Q: What does HISS give for C on Si's site with added F near the interface of nitrided SiO2 on the polar faces of 4H-SiC (0.7 Å deep on the 4H-SiC side of interface 1, nitrided SiO2/Si-face 4H-SiC(0001)) (remark: one site in one model; shallow levels aren't counted)?
A: The q(E_F = E_VBM), 4H-SiC is 1 e and the stable charge q for a Fermi energy at the 4H-SiC conduction-band edge is -1 e.